Computed values

isolated Mo⁰–Ir⁰ atom pair, state: lowest found, energy reference: free atoms by scalar-relativistic ωB97M-V (remark: not checked against measurements; lacks spin-orbit coupling, which matters here) => energy relative to the separated atoms at R = 1.1 Å 141.1 eV, energy relative to the separated atoms at R = 1.2 Å 84.44 eV, energy relative to the separated atoms at R = 1.3 Å 49.36 eV, energy relative to the separated atoms at R = 1.4 Å 27.76 eV, energy relative to the separated atoms at R = 1.5 Å 14.58 eV, energy relative to the separated atoms at R = 1.6 Å 6.661 eV
Al(CH3)2* + RuF5* → Al(CH3)2F* + RuF4* step on the (100) surface of RuAl with Al termination by rev-vdW-DF2 => Ru-F bond length in the transition state (breaking bond) 2.71 angstrom, Al-F separation at the saddle point for the nascent bond 3.89 angstrom, ν_imag of the transition state (magnitude, slab frozen) 201 cm-1, Bader charge on the adsorbate in the transition state (net) -2.90 e, zero-point energy correction to the forward activation energy -0.04 eV
amorphous SiO2 with a surface OH density of 4.1 nm⁻², band of the Si-O stretch of O bonded to Hf and Si (the higher in wavenumber of 2 such; one mode per cell) at the reacting site after the step O-H* + O-Hf(NEtMe)3* → (O)2Hf(NEtMe)2* + HNEtMe (earlier: Hf(NEtMe)4 binds at O-H and loses NEtMe as HNEtMe), supercell cross-section 1.5 nm² by GGA-PBEsol (remark: not checked against measurements; one small patch, and a learned potential made the glass; the product may have lower forms; rough, from few k-points) => absolute IR intensity A per cell (E ∥ surface, both directions summed) 77 km/mol
lone titanium atom on a free-standing one-layer 1T-PtS2 membrane with two S vacancies, one in each face and as near each other as possible, at its final position after adsorption by r2SCAN+rVV10 (remark: this method missed its lab check) => normal distance to the central plane of the 2D layer 1.26 angstrom
the gas-phase reaction WF5 → WF4 + F by a collision-limit estimate on PBE0-D3(BJ) with Lindemann falloff (remark: not checked against measurements) => lg(k_upper / s⁻¹) at 300 °C, 100 Pa of N2 -25.1
isolated Cl⁰–Mn⁰ atom pair, state: lowest found, energy reference: free atoms by scalar-relativistic ωB97M-V (remark: not checked against measurements) => energy relative to the separated atoms at R = 1.8 Å -1.644 eV, energy relative to the separated atoms at R = 2 Å -2.942 eV
clean platinum (111) surface, reaction MoCl5 → MoCl4* + Cl* at a full inhibitor layer of acetylacetone (enol) (bound by Hacac → C5H7O2* + ½ H2; 2.4 per nm²), simulation cell cross-section 1.67 nm² by optB88-vdW//r2SCAN+rVV10 (remark: not checked against measurements; a higher saddle may lie on the way; a surface atom is drawn up, over an unknown barrier; an unconfirmed saddle; the inhibitors move aside, over an unknown barrier) => energy of the transition state with respect to the separated reactants 0.97 eV, activation barrier relative to the adsorbed state 1.87 eV, change in transition-state energy on inhibition, inhibited minus uninhibited, most favourable site on each surface 3.31 eV
(110) surface of molybdenum with a 2×1 superstructure of oxygen in threefold hollows at half-monolayer coverage, O atom (bonded to 3 Mo of the surface) of reacted N2O (split into N2 (on Mo) and O (on Mo)), surface coverage 0.89 nm⁻² by r2SCAN ΔSCF on r2SCAN+rVV10 geometries (remark: other products may be lower) => O 1s XPS peak position on a Fermi-referenced binding-energy scale calibrated with one measured line 530.05 eV
a-Al2O3 (7.2 OH/nm²), O atom (bonded to C and Si, and to Al of the surface) of intact adsorbed SiMe3(OMe), surface coverage 0.90 nm⁻² by r2SCAN+rVV10 (remark: one small patch, and a learned potential made the glass; the surface is metastable, as it has a lower form) => length of the O–C bond 1.45 angstrom, length of the O–Si bond 1.73 angstrom, adsorbate–surface O–Al bond length 1.98 angstrom, vertical distance above the highest heavy atom of the adsorbate-free surface 0.0 angstrom
gaseous SbS2, name: antimony disulfide by ωB97M-V without VV10//ωB97X-D3(BJ) => net dipole moment 1.76 D
O3≡Si• dangling bond near the SiO2/Si0.75Ge0.25(110) interface, with the Si0.75Ge0.25 pseudomorphically strained to Si, 4.3 Å into the amorphous SiO2 from interface 2, total charge 0, reaction: Si• + HF → Si-F + H by r2SCAN + harmonic transition-state theory (remark: one path at one site in one model; only H's modes are counted; no tunnelling; not checked against measurements) => deuterium kinetic isotope effect (kH/kD) on the forward rate constant at 125 °C 4.6, deuterium kinetic isotope effect (kH/kD) on the forward rate constant at 400 °C 2.6, H/D KIE for the reverse step at 125 °C 0.9, H/D KIE for the reverse step at 400 °C 1.2
Σ19 (532)[-111] symmetric tilt grain boundary in rock-salt TiN by GGA-PBEsol (remark: not checked against measurements) => work of separation per unit area 2.92 J m-2
W_4 cluster on monolayer MoS2, energetically preferred flat adsorption geometry by r2SCAN+rVV10 (remark: the flat form isn't level) => min. d(W–W), intracluster 2.30 angstrom, minimum distance to surface S atoms 2.22 angstrom, sum of the Bader charges of the cluster atoms 1.68 e, Hirshfeld-partitioned net spin moment on the supported cluster 0.2 Bohr magnetons, adhesion energy from a single-point free-cluster reference at the supported geometry (positive if bound) 4.55 eV
Al3Ta (I4/mmm), interstitial C, D022 structure by GGA-PBEsol (remark: not checked against measurements) => relative formation energy of C (most stable site = 0) under extreme Al-rich conditions, at which a native defect forms at no energy cost 0.00 eV, relative formation energy of C (most stable site = 0) under extreme Ta-rich conditions, at which a native defect forms at no energy cost 0.00 eV, formation energy relative to the most stable C site, at the midpoint of the chemical potential range 0.00 eV
(001) surface of CuCl2, reaction Cu* + 2 Cl* + C2H6(g) → Cu vacancy + CuCl(C2H5)(g) + HCl(g) at a top Cu atom (originally bonded to 4 Cl), 1.67 nm^2 surface supercell by rev-vdW-DF2//r2SCAN+rVV10 (remark: r2SCAN+rVV10 missed its lab check on which materials etch; a lower magnetic state may exist; its electronic state is in doubt) => ΔE_rxn per atom removed (overall reaction) 4.07 eV
adsorbate-free wurtzite ZnO(10-10), reaction ZnCl2* + TMEDA(g) → ZnCl2(TMEDA)* (TMEDA = tetramethylethylenediamine) at a top Zn atom (originally bonded to 3 O), 1.34 nm^2 surface supercell by HSE06-D3(BJ)//r2SCAN+rVV10 (remark: not checked against measurements; a state may be metastable) => ligand uptake energy (negative = exothermic) -1.78 eV